Simulation summary

compound & system & method & remark & result \\
\hline
α-cristobalite SiO$_{2}$(101) surface with 4.9 single silanol groups per nm² & N atom (in C6H19GaN3; bonded to H, 2 C and Ga; donating an H bond to O) of reacted Ga(NMe2)3 (turned into C6H19GaN3 (with H from the slab, on O)), areal coverage of 0.61 per square nanometer & r2SCAN ΔSCF on r2SCAN+rVV10 geometries & not checked against measurements; other products may be lower & core-level N 1s binding-energy shift (relative to N bonded to 2 C and Ga in gaseous Ga(NMe2)3) 2.87 eV; initial-state part of the N 1s shift (relative to N bonded to 2 C and Ga in gaseous Ga(NMe2)3) 3.18 eV; final-state (screening) part of the N 1s shift (relative to N bonded to 2 C and Ga in gaseous Ga(NMe2)3) -0.31 eV \\
(0001) surface of β-Si$_{3}$N$_{4}$ with NH$_{2}$ and NH coverages of 6.0 and 6.0 nm⁻² & N atom (in C4H15HfN4; bonded to H, N and Hf; accepting an H bond from N) of the adsorbed product of the step N-Hf(NMe2)3* + N2H4 → N-Hf(NMe2)2(NHNH2)* + HNMe2 (earlier: Hf(NMe2)4 binds at N-H and loses NMe2 as HNMe2), areal coverage of 0.67 per square nanometer & PBEsol ΔSCF on r2SCAN+rVV10 geometries & not checked against measurements; the product may have lower forms & N 1s binding energy shift relative to N bonded to 2 H and N in gas-phase N$_{2}$H$_{4}$ -3.88 eV \\